Calculated properties

| formula | space group | system | measured | method | remark | result |
|---|---|---|---|---|---|---|
| Li1 Mo1 N2 | R3m | - | - | DFT (PBE) | - | N(E) within ~0.2 eV of E_F 0.635 states/eV per atom; average v_F 2.955 10⁵ m/s |
| B2 PdTi | Pm-3m | - | - | DFT (PBE) | - | N(E) within ~0.2 eV of E_F 1.583 states/eV per atom; average v_F 3.509 10⁵ m/s |
| PbAl2SnO6 | P-3m1 | - | - | DFT-LDA | - | N(E) within ~0.2 eV of E_F 0.111 states/eV per atom |
| Ir1 Ni3 Sn4 | R3m | - | - | RPBE | - | N(E) within ~0.2 eV of E_F 0.521 states/eV per atom |
| K2BiNbO6 | P4/mmm | - | - | DFT (PBEsol) | doubtful | N(E) within ~0.2 eV of E_F 0.170 states/eV per atom |
| LiLaBi2 | P4/nmm | -1.5% uniaxial strain along [110] | - | rSCAN | doubtful | N(E) within ~0.2 eV of E_F 0.164 states/eV per atom |
| Mn3ZnN | Pm-3m | -2% biaxial strain in the (001) plane | unstrained Mn3ZnN (cubic, Pm-3m): ordered moment 0.617 μB (for Mn, 4.2 K, Mn I site) | DFT (PBEsol) | - | N(E) within ~0.2 eV of E_F 0.788 states/eV per atom; spin polarization near the Fermi level -14.72 %; maximum site-projected spin moment 1.178 μB; strain energy 16.24 meV per atom; half-trace of the in-plane stress tensor (compression negative) -12.33 GPa |
| Al2 Co4 Nb1 Ti1 | Pmm2 | +2% uniaxial strain along [001], other dimensions held | - | DFT (PBEsol) | - | N(E) within ~0.2 eV of E_F 0.971 states/eV per atom; strain energy 3.634 meV per atom; σ (uniaxial, tension positive) 4.815 GPa |
| Bi1 I2 Nb1 P2 | P2/m | - | - | PBE+D3(BJ) | - | N(E) within ~0.2 eV of E_F 0.462 states/eV per atom |
| C5 Hf1 Ta4 | C2/m | -0.8% uniaxial strain along [010] | - | DFT (PBE) | - | N(E) within ~0.2 eV of E_F 0.268 states/eV per atom |
| Ga1 Na1 Se2 | P-6m2 | on the lattice of InGaSe2 | - | DFT-LDA | - | N(E) within ~0.2 eV of E_F 0.577 states/eV per atom |
| Cr1 Mo1 Si2 | P2₁ | - | - | revPBE | - | N(E) within ~0.2 eV of E_F 0.822 states/eV per atom; spin polarization near the Fermi level 12.73 % |